Simulation summary

r2SCAN+rVV10 predicts that NiSi2S5 [Pnma] (spin-paired calculation) has a ΔE_f of -0.62 eV atom⁻¹. r2SCAN meta-GGA predicts that Ni4Si3 [I-43d] has a bulk modulus K of 152 GPa. r2SCANh gives Be4Ga2Ge3SiN10 [C2] a mean atomic volume of 9.4 A^3/atom. r2SCAN meta-GGA gives PbMg2O4 [Fd-3m] an energy gain upon hole self-trapping of 0.28 eV and a depth of the hole polaron level of 1.03 eV. r2SCAN meta-GGA gives Sr2LaO3 [P-3m1] a ΔE_f of -3.00 eV atom⁻¹. r2SCAN+rVV10 gives BiSnTe3 [R-3] a mass density of 6.60 g/cc, a formation energy with respect to competing phases of 41 meV atom⁻¹ and a cohesive energy E_c of 2.92 eV atom⁻¹. r2SCAN+rVV10 gives HfAsTe [Immm] a mass density of 9.50 g/cc, a formation energy with respect to competing phases of 1 meV atom⁻¹, a cohesive energy E_c of 5.01 eV atom⁻¹ and a density of states at the Fermi energy of 0.11 per eV per atom. r2SCAN meta-GGA gives Pb11Mg18O40 [C2/m] a computed electronic band gap of 0.83 eV. r2SCAN meta-GGA gives a Ti2Fe2C(3 1 1) slab [Fd-3m] a surface energy γ of 2.55 J m⁻². In the lab, VN (Fm-3m) shows a formation enthalpy of -217 kJ/mol, or -1.12 eV/atom (298 K). DFT (PBEsol) gives VN [R-3m] a ΔE_f of -1.34 eV atom⁻¹. r2SCAN meta-GGA predicts that Mo3Al4B2 [P2/c] has a mass density of 6.04 g/cc, a formation energy with respect to competing phases of 63 meV atom⁻¹, a cohesive energy E_c of 5.23 eV atom⁻¹ and a density of states at the Fermi energy of 0.25 per eV per atom. r2SCAN meta-GGA gives SrFeAlGe2 [P3m1] a largest atomic magnetic moment of 3.14 μ_B, a volume magnetization μ_0M of 0.00 T and an E(lowest non-FM order) − E(FM) of -172 meV per magnetic atom. PBEsol+DMFT at 600 K with a fixed double counting, paramagnetic gives Ti4Cr2Sn2Ge3 [Ibam] (double counting: fixed, bands: pbesol, kelvin: 600) a band gap of the paramagnetic state from DMFT of 0.0 eV, a DMFT mass enhancement 1/Z of 1.94, a γ per formula unit (DMFT) of 41.8 mJ/(mol K²), a DMFT local moment m_loc on long timescales of 1.59 μ_B and an instantaneous local moment (DFT+DMFT) of 2.58 μ_B. r2SCAN meta-GGA gives CaSc2Ni [P4/nmm] a mass density of 3.36 g/cc, a formation energy with respect to competing phases of 160 meV atom⁻¹, a cohesive energy E_c of 3.79 eV atom⁻¹ and a density of states at the Fermi energy of 0.76 per eV per atom. r2SCAN meta-GGA predicts that MgB2C6 [Cmce] has a mean atomic volume of 9.7 A^3/atom. r2SCAN meta-GGA gives Ca3Fe4Sn12Sb [Ama2] a mass density of 6.74 g/cc, a cohesive energy E_c of 3.43 eV atom⁻¹ and a density of states at the Fermi energy of 0.449 per eV per atom. DFT (PBEsol) gives a ZrTaCo2(2 1 0) slab [P2_1/m] (spin-paired calculation) a surface energy γ of 2.18 J m⁻². r2SCAN+DMFT at 600 K with a fixed double counting gives Fe3Au [Pm-3n] (double counting: fixed, bands: r2scan, kelvin: 600) a relative DMFT spectral weight of the magnetic ions at the poorer gap edge (taken as 0 for no gap or a gap set by a wide band) of 0.00 % and an average long-lived magnetic moment of the Fe atoms from DMFT of 2.28 μ_B. r2SCAN meta-GGA gives the (331) surface of MnCo2Rh [F-43m] a surface energy γ of 2.04 J m⁻². r2SCAN+rVV10 gives Cs4Rb4AuTl6In5 [R-3] a computed lowest direct bandgap of 0.84 eV. r2SCAN meta-GGA gives LiCr2AlSi2 [P4mm] a G of 44 GPa and a Young's modulus E of 112 GPa. r2SCAN meta-GGA gives CaIn3Ge4 [Im-3m] a mean atomic volume of 22.4 A^3/atom. r2SCAN+rVV10 gives Al2Te2S [Cmc2_1] a magnetic moment of 0.00 μ_B/atom. r2SCAN meta-GGA predicts that Y2WMoN6 [Fm-3m] has a mean atomic volume of 12.2 A^3/atom. r2SCAN+rVV10 predicts that Sc3CHS2 [R3m] has a magnetic moment of 0.00 μ_B/atom. r2SCAN meta-GGA predicts that CuMgOF2 [P1] has a mean atomic volume of 11.2 A^3/atom. r2SCAN meta-GGA predicts that a Ba2Sr2MnFeTaWO12(11-20) slab [R3] has a surface energy γ of 1.11 J m⁻². r2SCAN meta-GGA predicts that TaPtCu [Ama2] has a mean atomic volume of 14.9 A^3/atom. r2SCAN meta-GGA gives MgMn4Ge3 [P4/nmm] a mass density of 5.75 g/cc, a formation energy with respect to competing phases of 66 meV atom⁻¹, a cohesive energy E_c of 3.45 eV atom⁻¹ and a density of states at the Fermi energy of 0.40 per eV per atom. r2SCAN+rVV10 gives BiSbF [P2_1/c] a mean atomic volume of 24.8 A^3/atom. r2SCAN+U gives NiGeRuO5 [Pnma] a ΔE_f of -1.39 eV atom⁻¹. r2SCAN meta-GGA predicts that Hf2SiN4 [P-3m1] has a mean atomic volume of 12.1 A^3/atom.